compound  space group  theory  lowest optical-branch frequency at the BZ center (negative for an imaginary mode) [cm^-1]
Pt4Cu  No. 87  PBEsol  103.6
Y6GaTe5  C2/m  PBEsol  53.30
AcHO2  No. 11  BEEF-vdW  91.52
MgSbSe2I  No. 12  PET-OMat-S (machine-learned potential)  34.69
Co3Ni  No. 166  MEAM (force field)  110.7
La2CrAl3  P63/mmc  PBEsol  71.88
CaLa2Ni2  No. 65  MACE-MPA-0 (machine-learned potential)  48.96
In2GaSb3  No. 44  PBEsol  41.83
Tl2GeF6  No. 225  PET-MAD-S 1.6 (machine-learned potential)  46.87
Mg4Sc3Ag  P4/mmm  SevenNet-l3i5 (machine-learned potential)  56.93
RbSiH3  P21/m  PET-OMAD-S (machine-learned potential)  46.78
RhNiCu4  P4/mmm  PBEsol  92.70
BaRhB  No. 129  PBEsol  48.59
MgNi2H3  No. 64  PET-OMat-S (machine-learned potential)  75.05
Zr6Zn5In  No. 71  PBEsol  81.23
Rh2Pt  No. 62  PBEsol  89.99